DFT results

compound & space group & case & functional & remark & change in cell volume [%] \\
\hline
tetragonal GaAlN2 & P4/mmm, #123 & under 12 GPa & DFT-r2SCAN & - & -4.083 \\
tetragonal GaAlP2 & P-4m2, #115 & under 1.5 GPa & DFT-r2SCAN & - & -1.607 \\
tetragonal Mg2ZnN2 & I4/mmm, #139 & under 16 GPa & DFT-r2SCAN & - & -10.06 \\
rhombohedral caesium hexachloroniobate(V) (CsNbCl6) & R-3, #148 & under 4 GPa & DFT-HSE06 & doubtful: two programs disagree under PBEsol & -22.55 \\
tetragonal In3P2Sb & I-4m2, #119 & under 3 GPa & DFT-r2SCAN & - & -4.525 \\
Ga2Al3P5 & R3m & at 1 GPa & DFT-r2SCAN & - & -1.087 \\
trigonal Hf2N2S & P-3m1, #164 & under 2 GPa & DFT-r2SCAN & - & -1.073 \\
tetragonal Co2Pt8ZnCd & I4/mmm, #139 & under 15 GPa & DFT-r2SCAN & - & -5.630 \\
rhombohedral stannic selenide (SnSe2) & R-3m, #166 & under 3 GPa & r²SCAN+rVV10 & - & -8.044 \\
rhombohedral InSbO3 & R3m, #160 & under 4.5 GPa & DFT-r2SCAN & - & -5.111 \\
tetragonal GaBAs2 & P-4m2, #115 & under 12 GPa & DFT-r2SCAN & - & -9.418 \\
rhombohedral MgCdSeTe & R3m, #160 & under 3 GPa & DFT-r2SCAN & - & -5.906 \\
rhombohedral SrMg2TeO6 & R-3, #148 & under 2.5 GPa & DFT-r2SCAN & - & -1.796 \\
MgZn3O4 & R-3m & at 4 GPa & DFT-r2SCAN & - & -2.047 \\
trigonal CdPbSeTe & P3m1, #156 & under 3 GPa & r²SCAN+D3(BJ) & - & -9.160 \\
rhombohedral Zr4CN3 & R-3m, #166 & under 3 GPa & DFT-r2SCAN & - & -1.155 \\
hexagonal strontium monotelluride (SrTe) & P63/mmc, #194 & under 6 GPa & DFT-HSE06 & - & -12.54 \\
MgZnO2 & R3m & at 5 GPa & DFT-r2SCAN & - & -3.303 \\
hexagonal chromium disilicide & - & under 15 GPa & DFT-r2SCAN & - & -5.808 \\
NaBa4CuC2O10 & I-42m & at 3 GPa & DFT-r2SCAN & - & -3.512 \\
trigonal LaAgCdSb2 & P3m1, #156 & under 4 GPa & DFT-HSE06 & - & -6.117 \\
tetragonal Ti4NbCo5 & P4/mmm, #123 & under 3 GPa & DFT-r2SCAN & - & -1.722 \\
CdI2-type hafnium(IV) sulfide & - & under 1.5 GPa & r²SCAN+D3(BJ) & - & -3.920 \\
tetragonal TiCoPtGa & I-4m2, #119 & under 8 GPa & DFT-r2SCAN & - & -3.485 \\